DFT results

Within rev-vdW-DF2, RuCl4 on Ru(0001) with 13.8 preadsorbed Al atoms per nm² (simulation cell of 1.02 nm² in the surface plane) is found to have a nearest surface Al distance from adsorbate Ru of 2.39 angstrom, a nearest surface Al distance from adsorbate Cl of 2.40 angstrom and a d$_{max}$(Ru-Cl) within the adsorbate of 2.43 angstrom. the reaction PH3* → PH2* + H* on Mo/Si-terminated tetragonal MoSi2(110) was studied in RPBE//rev-vdW-DF2, where its forward barrier E$_{a}$,fwd, referenced to the adsorbed reactant equals 0.83 eV and its E$_{TS}$ − E(gas-phase reactant) equals -0.17 eV.